Calculated properties

- the reaction Al(C2H5)F2* → Al(C2H5)F* + F* on Al-terminated Ni2Al3(10-11): rev-vdW-DF2 d$_{TS}$(Al-F), breaking bond 3.31 Å, ν‡ (magnitude of the imaginary frequency, fixed slab) 38 1/cm, net Bader charge of the adsorbate at the transition state -1.54 e, ZPE correction to the forward barrier -0.02 eV